In3Cs2As [P6/mmm] | r2SCAN+rVV10 | mass density: 4.83 g/cm^3 | atomisation energy per atom: 2.42 eV per atom | density of states at the Fermi level: 0.29 per eV per atom
Ni4EuB [P6/mmm] | r²SCAN | mass density: 8.79 g/cm^3 | energy above the lowest-energy combination of other phases: -12 meV per atom | atomisation energy per atom: 4.79 eV per atom | density of states at the Fermi level: 0.97 per eV per atom
MgCaSr2Si2 [P4/nmm] | LAK | mass density: 2.89 g/cm^3
Eu2O2Br [C2/m] | r2SCAN+rVV10 | mass density: 6.79 g/cm^3 | atomisation energy per atom: 5.46 eV per atom | density of states at the Fermi level: 1.42 per eV per atom
RuSi4P4 [Cc] | r²SCAN | mass density: 3.67 g/cm^3 | energy above the lowest-energy combination of other phases: 99 meV per atom | atomisation energy per atom: 4.59 eV per atom
tetragonal YLiO2 | r²SCAN | mass density: 4.16 g/cm^3 | atomisation energy per atom: 5.99 eV per atom; vs measured: YLiO2 (phase not stated): density 4.12 g/cm³
Al2NiScY [C2/m] | r²SCAN | mass density: 4.19 g/cm^3 | atomisation energy per atom: 4.49 eV per atom | density of states at the Fermi level: 0.58 per eV per atom
YKF4 [I41/amd] | r2SCAN+rVV10 | mass density: 3.83 g/cm^3 | energy above the lowest-energy combination of other phases: 54 meV per atom | atomisation energy per atom: 5.49 eV per atom; vs measured: YKF4 (phase not stated): density 3.6 g/cm³
γ-Li3PS4 | GGA-PBE | mass density: 1.87 g/cm^3 | energy above the lowest-energy combination of other phases: -29 meV per atom | atomisation energy per atom: 3.52 eV per atom
GaVNi2 [Fm-3m] | r²SCAN | mass density: 8.36 g/cm^3 | atomisation energy per atom: 4.51 eV per atom | density of states at the Fermi level: 0.71 per eV per atom
IrMn2Ge [P4/mmm] | r²SCAN | mass density: 11.06 g/cm^3 | energy above the lowest-energy combination of other phases: 17 meV per atom | atomisation energy per atom: 4.71 eV per atom | density of states at the Fermi level: 0.36 per eV per atom
Na2BiO3 [C2] | r²SCAN | mass density: 6.09 g/cm^3 | atomisation energy per atom: 3.66 eV per atom
Ni3Be8B [R3m] | r²SCAN | mass density: 4.54 g/cm^3 | energy above the lowest-energy combination of other phases: 7 meV per atom | atomisation energy per atom: 4.49 eV per atom | density of states at the Fermi level: 0.24 per eV per atom
PdCdK2F6 [Fm-3m] | r²SCAN | mass density: 4.18 g/cm^3 | energy above the lowest-energy combination of other phases: 40 meV per atom | atomisation energy per atom: 3.59 eV per atom
TaAlO4 [I41md] | GGA-PBE | mass density: 7.11 g/cm^3 | energy above the lowest-energy combination of other phases: 56 meV per atom | atomisation energy per atom: 6.88 eV per atom; vs measured: TaAlO4 (alumotantite, Pbcn): density 7.47 g/cm³
Al2NiY [Cmcm] | GGA-PBE | mass density: 4.67 g/cm^3 | energy above the lowest-energy combination of other phases: -38 meV per atom | atomisation energy per atom: 4.61 eV per atom | density of states at the Fermi level: 0.43 per eV per atom